r2SCAN+rVV10 gives Rb3GePSe7 in P-1 an energy separation ΔE to the next valence band of 0.00 eV.
r2SCAN+rVV10 predicts that C13H15FN2O2 in C2/c has an energy separation ΔE to the next valence band of 0.02 eV.
r2SCAN+rVV10 gives thallium antimony telluride in R-3m an energy separation ΔE to the next valence band of 1.38 eV.
r²SCAN predicts that Fr2Zn3F8 in C2/m has an energy separation ΔE to the next valence band of 0.25 eV.
r2SCAN+rVV10 gives KTl3Br4 in Cmmm an energy separation ΔE to the next valence band of 1.19 eV.
r²SCAN predicts that YTa3O9 in Pnma has an energy separation ΔE to the next valence band of 0.05 eV.
r2SCAN+rVV10 gives TlYCl6 in R-3 an energy separation ΔE to the next valence band of 0.00 eV.
r2SCAN+rVV10 predicts that C13H11N3O5 in P21 has an energy separation ΔE to the next valence band of 0.00 eV.
r2SCAN+rVV10 gives Ba8As3PBr4 in R-3m an energy separation ΔE to the next valence band of 0.00 eV.
r2SCAN+rVV10 gives C15H6F4INO in P21 an energy separation ΔE to the next valence band of 0.00 eV.
r2SCAN+rVV10 gives copper strontium tin selenide in I222 an energy separation ΔE to the next valence band of 1.40 eV.
r2SCAN+rVV10 predicts that C5H4O2N2 in P21 has an energy separation ΔE to the next valence band of 0.27 eV.
r²SCAN gives Sr2AgCuSe2F2 in P-4m2 an energy separation ΔE to the next valence band of 0.00 eV.
r²SCAN gives NaCaTaO4 in Cmcm an energy separation ΔE to the next valence band of 0.08 eV.
r²SCAN gives BaAc2BeS5 in I4/mcm an energy separation ΔE to the next valence band of 0.00 eV.
r²SCAN gives PaIrSn in F-43m an energy separation ΔE to the next valence band of 0.00 eV.
r2SCAN+rVV10 predicts that C18H48Ge4Si in R3 has an energy separation ΔE to the next valence band of 0.00 eV.
r2SCAN+rVV10 predicts that Rb2CeI4Cl2 in C2/m has an energy separation ΔE to the next valence band of 0.01 eV.
r²SCAN predicts that Ba3Pb2ThO9 in P-3m1 has an energy separation ΔE to the next valence band of 0.57 eV.
r2SCAN+rVV10 gives C14H12B2O4 in P21/c an energy separation ΔE to the next valence band of 0.00 eV.
r²SCAN gives Mg3TcH7 in P63/mmc an energy separation ΔE to the next valence band of 0.00 eV.
r2SCAN+rVV10 gives TeSe5 in C2 an energy separation ΔE to the next valence band of 0.10 eV.
r²SCAN gives TlBa2NbO6 in I4/m an energy separation ΔE to the next valence band of 0.00 eV.
r2SCAN+rVV10 gives ordered Hg0.5Cd0.5S in I-42d an energy separation ΔE to the next valence band of 0.00 eV.